SiMe3(NHSiMe3) adsorbed on aminated monoclinic HfO2(001), with 3.8 bridging NH2 and 3.8 bridging OH per nm², coverage 0.95 per nm², intact by r2SCAN+rVV10 (remark: the surface is metastable, as it has a lower form) -> shortest adsorbate–surface H–Hf distance 2.74 Å, minimum H-bond length, adsorbate N-H···O (H···acceptor distance) 1.94 Å, largest Δd(N-H) on adsorption 0.015 Å, largest Δd(Si-N) on adsorption -0.010 Å
α-cristobalite SiO2(101) with a surface fluorine density of 4.9 nm⁻², etch step (*O)SiF3 + CF3(g) → *O• + SiF3(CF3)(g) (CF3• breaking the last Si-O back bond, from the Si side; once the site has reacted with 2 HF), 1.63 nm² cell by transition-state theory on HSE06-D3(BJ)//r2SCAN+rVV10 with a ωB97M-V cluster correction (remark: r2SCAN+rVV10 missed its lab check on barriers; a lower path may exist; semilocal DFT tends to lower or remove radicals' barriers; the products lie above the transition state) -> log10 of the forward rate per vacant site (s⁻¹) from the gas at a reactant partial pressure of 1 Torr and 25 °C -41.8, log10 of the forward rate per vacant site (s⁻¹) from the gas at a reactant partial pressure of 1 Torr and 250 °C -23.1, log10 of the forward rate per vacant site (s⁻¹) from the gas at a reactant partial pressure of 1 Torr and 600 °C -13.0, common logarithm of the rate coefficient in s⁻¹ for crossing the barrier from the adsorbed state at 25 °C -32.3